Calculated properties

We ran r2SCAN+rVV10 shifted to the HSE06 gap on Pb6LaO7Cl (C2/m) and found that its RI at 589 nm (vibration direction 45° from a) is 2.39, its refractive index at 16° from [001] at a wavelength of 589 nm is 2.40 and its b-axis refractive index at 589 nm is 2.46.
When BaTa2O6 (P-31m) is calculated with r²SCAN, the single-crystal elastic constant C11 is 228 GPa, the single-crystal elastic constant C12 is 122 GPa, the single-crystal elastic constant C13 is 50.7 GPa, the single-crystal elastic constant C33 is 94.7 GPa, the single-crystal elastic constant C44 is 30.9 GPa and the single-crystal elastic constant C15 is 16.7 GPa.
When FeAuAl2 (P4/mmm) is calculated with r²SCAN, the average volume of iron atoms by Bader partitioning is 16.3 Å³, the average volume of gold atoms by Bader partitioning is 25.4 Å³ and the average volume of aluminum atoms by Bader partitioning is 7.6 Å³.
We ran r²SCAN on La2AgSn8 (P4/mmm) and found that its 5d orbital population per La atom (occupied states) is 2.3, its occupied La 5d band centre relative to E_F is -2.87 eV, its 4f orbital population per La atom (occupied states) is 0.2, its occupied La 4f band centre relative to E_F is -1.30 eV, its 4d orbital population per Ag atom (occupied states) is 9.8 and its occupied Ag 4d band centre relative to E_F is -5.47 eV.
We ran r2SCAN with spin–orbit coupling on Na2ScSbS4 (Imma) and found that its valence-band spin splitting is 0.00 meV, its α (VB spin splitting) is 0.00 eV Å, its magnitude of the conduction-band spin splitting is 0.00 meV and its k-linear conduction-band spin-splitting coefficient is 0.00 eV Å.
When Sr2ZnPtO6 (P21/c) is calculated with r²SCAN, the ΔE_f is -1.80 eV per atom.
We ran r²SCAN on La3ZnGa (Cmcm) and found that its magnetic moment at the Zn site is -0.04 μ_B.
When Sr2HfS4 (Pbam) is calculated with GW (G0W0 from r2SCAN), the computed bandgap is 2.98 eV.
When Y6MgZn2 (Immm) is calculated with r²SCAN, the 4d orbital population per Y atom (occupied states) is 2.2, the occupied Y 4d band centre relative to E_F is -1.02 eV, the 3d orbital population per Zn atom (occupied states) is 9.9 and the occupied Zn 3d band centre relative to E_F is -7.16 eV.
When MnSe (P63mc) is calculated with r²SCAN, the single-crystal elastic constant C11 is 70.9 GPa, the single-crystal elastic constant C12 is 42.6 GPa, the single-crystal elastic constant C13 is 40.1 GPa, the single-crystal elastic constant C33 is 82.6 GPa and the single-crystal elastic constant C44 is 12.6 GPa.
We ran r²SCAN on Ba2SrF8 (C2/m) and found that its electron mass parallel to the a-axis is 4.3 m₀ and its electron effective mass along b is 20 m₀.
When Ta5AlGe2 (I4/mcm) is calculated with r²SCAN, the closest Ge–Ge contact distance is 2.54 Å, the distance between the nearest tantalum and germanium atoms is 2.60 Å and the distance between the nearest tantalum and aluminum atoms is 2.76 Å.
We ran r²SCAN on MoGa (P4/nmm) and found that its average volume of molybdenum atoms by Bader partitioning is 16.0 Å³ and its average volume of gallium atoms by Bader partitioning is 14.5 Å³.
When CaBi2SnO6 (R3) is calculated with GW (G0W0 from r2SCAN), the computed bandgap is 4.55 eV.
When Ca2Pd4AuSb3 (P-4m2) is calculated with r²SCAN, the ΔE_f is -0.72 eV per atom.
When DyAsS (Pnma) is calculated with r²SCAN, the electric field gradient V_zz at As is -30.3 ×10²¹ V/m², the As-site field-gradient asymmetry parameter is 0.19, the As quadrupolar coupling constant C_Q (absolute value) is 228 MHz, the maximum arsenic nuclear quadrupole resonance (NQR) frequency is 115 MHz, the electric field gradient V_zz at S is -2.61 ×10²¹ V/m² and the S-site field-gradient asymmetry parameter is 0.14.